Simulation summary

Compound & System & Theory & Remark & Result \\
\hline
am-InGaZnO4 & Ga atom (bonded to 4 O; 3.94 Å from the defect) at interstitial H (charge -1; as H on metal; nearest metals Zn at 1.7 Å, Ga at 1.9 Å, In at 3.0 Å, In at 3.3 Å and Zn at 3.4 Å) & r2SCAN & not checked against measurements; a learned potential made the glass; usually not the lowest form at this charge; without the cell's charged background, about 0.2 eV higher per unit of positive charge; with the core hole its sign may differ & initial-state ΔBE(Ga 1s) vs. the Ga mean in the defect-free film -0.20 eV; initial-state Ga 1s core-level binding energy shift relative to the same atom in the defect-free structure -0.11 eV \\
α-cristobalite SiO2(101) with 4.9 single silanols per nm², then modified (added HCl: 1.2 per nm²) & recoil ejection of Cl from the surface, kick along the outward normal to the Cl atom, which has no covalent bonds to the surface and is outermost, 1.63 nm² cell at 0 K & PBEsol on r²SCAN geometries & not checked against measurements; it's an ion on the surface but leaves neutral, so this includes moving an electron & rigid dissociation energy for loss of neutral Cl (no atoms relaxed) 5.84 eV \\
CH3CNHCH3 adsorbed on the Ru(10-15) surface & - & r²SCAN+rVV10//rev-vdW-DF2 & the same calculation in rev-vdW-DF2 missed its lab check & E_form (ref. CH4(g), NH3(g), H2(g)) 1.64 eV \\
(110) face of silicon capped with hydrogen atoms & reaction Si2H6(g) + H* → Si2H5* + H2(g) (exchange with a surface group; the molecule's Si atom gives one of its own H atoms to the leaving group, and takes the surface's) at a surface Si atom, 1.25 nm² surface cell & ωB97M-V//r²SCAN+rVV10 & not checked against measurements & forward reaction barrier from the adsorbed state 2.20 eV; apparent activation energy (TS relative to the separated reactants) 1.91 eV; reverse barrier from the adsorbed products 2.17 eV; overall kinetic barrier for reaction and desorption (largest cumulative climb between any state and a later one) 2.20 eV \\